{"formula": "Sn2CuAu", "sg": "No. 187", "case": "substitutional Pb impurity at the Sn site (next to 6 Au), 1 in 16", "xc": "PET-MAD-S 1.6 (machine-learned potential)", "ΔE_sub [eV]": 0.15}
{"formula": "Si3CGe2", "sg": "No. 8", "case": "substitutional N impurity at the C site (site 2 of 2), 1 in 6", "xc": "PET-MAD-S 1.6 (machine-learned potential)", "ΔE_sub [eV]": -1.20}
{"formula": "NiCoTiSi6", "sg": "No. 8", "case": "substitutional Mn impurity at the Ni site, 1 in 4", "xc": "r2SCAN", "remark": "doubtful: it includes the strain energy of another functional's geometry", "ΔE_sub [eV]": 1.63}
{"formula": "FeLiP", "sg": "No. 129", "case": "substitutional Co impurity at the Fe site, 1 in 8", "xc": "r2SCAN", "ΔE_sub [eV]": -0.67}